DFT results

Q: What does HSE give for BaMnO2Cl (Cmcm)?
A: The computed minimum vertical gap between the valence and conduction bands is 4.82 eV.

Task: estimate the r²SCAN+rVV10 result for LiMnUSe4 (Imma).
Answer: density of states at the Fermi level with spin-orbit coupling 0.51 per eV per atom

Task: estimate the r²SCAN+U result for K3Mn4F12 (Im-3m).
Answer: Bader partial charge averaged over K sites 0.90 e, Bader partial charge averaged over Mn sites 1.76 e and Bader partial charge averaged over F sites -0.81 e

Q: What does r²SCAN give for Ca2PaF11 (Ibam)?
A: The ⟨V_Bader⟩(Ca) is 12.1 Å³, the ⟨V_Bader⟩(Pa) is 14.3 Å³ and the ⟨V_Bader⟩(F) is 15.9 Å³.

Q: What does r²SCAN+U give for NiAs2O6 (P-31m)?
A: The ab-plane hole mass is 9.5 mₑ and the c-axis hole effective mass is 1.5 mₑ.

Task: estimate the HSE result for Ag2Sc2SnS6 (C2/m).
Answer: computed VBM–CBM gap 1.53 eV

Q: What does r²SCAN give for La2Ni3Ge5 (Ibam)?
A: The partial DOS of La 5d states at EF per eV and La atom is 0.28, the partial DOS of La 4f states at EF per eV and La atom is 0.088, the partial DOS of Ni 3d states at EF per eV and Ni atom is 0.45, the partial DOS of Ge 4s states at EF per eV and Ge atom is 0.041 and the partial DOS of Ge 4p states at EF per eV and Ge atom is 0.21.

Task: estimate the r²SCAN+U shifted to the HSE06 gap result for Cs2NaMnO4 (P21/m).
Answer: threshold energy for direct absorption of 1 per micrometer 3.65 eV, computed optical absorption onset relative to Eg 0.06 eV, threshold energy for direct absorption of 10 per micrometer 3.74 eV, direct-transition absorption coefficient α(589 nm) 0.00 per μm and ideal solar cell efficiency for a 0.5 μm thick absorber with direct absorption only 0.8 %

Q: What does r²SCAN give for Sc2RuAg3 (P4/mmm)?
A: The reflectivity at 450 nm is 44 %, the reflectivity at 550 nm is 53 %, the reflectivity at 633 nm is 58 % and the reflectivity at 650 nm is 58 %.

Q: What does r²SCAN give for Ca4Ni13C4 (Cmmm)?
A: The net magnetization is 0.00 μB per atom.

Task: estimate the r²SCAN result for CaIrPt (Imma).
Answer: main component Vzz of the EFG tensor at Ca -0.53 ×10²¹ V/m², η of the EFG at Ca 0.16, size of the Ca NMR quadrupolar coupling CQ 0.522 MHz and highest nuclear quadrupole resonance frequency of calcium 0.112 MHz

Task: estimate the r²SCAN result for WMnP2 (P6_3/mmc).
Answer: largest sphere-integrated spin magnetisation 2.72 Bohr magnetons, avg. spin splitting (VBM − 1 eV to VBM) 0.048 eV, mean spin splitting ⟨ΔEs⟩ of the empty bands (lowest 1 eV) 0.043 eV, max. current spin polarization P_max 0.0 % and energy change from the most favourable altermagnetic order to the most favourable competing order 17 meV per magnetic atom

Q: What does r²SCAN give for Sc8Pd2Pt (C2/m)?
A: The scandium 3d occupation number per atom is 1.8, the Sc 3d-band center vs. EF (occupied states) is -1.45 eV, the palladium 4d occupation number per atom is 9.2, the Pd 4d-band center vs. EF (occupied states) is -3.66 eV, the platinum 5d occupation number per atom is 8.9 and the Pt 5d-band center vs. EF (occupied states) is -4.03 eV.

Q: What does r²SCAN+rVV10 give for Sr2CaS3 (Immm)?
A: The elastic tensor component C11 is 105 GPa, the elastic tensor component C12 is 19.8 GPa, the elastic tensor component C13 is 45.6 GPa, the elastic tensor component C22 is 130 GPa, the elastic tensor component C23 is 19.8 GPa and the elastic tensor component C33 is 106 GPa.

Task: estimate the r²SCAN result for AgSbSO2F6 (P2_1/c).
Answer: mean atomic volume 15.3 Å³/atom

Q: What does r²SCAN give for Hf2CuBi (P2_1/m)?
A: The reflectivity at 450 nm is 44 %, the reflectivity at 550 nm is 44 %, the reflectivity at 633 nm is 46 % and the reflectivity at 650 nm is 45 %.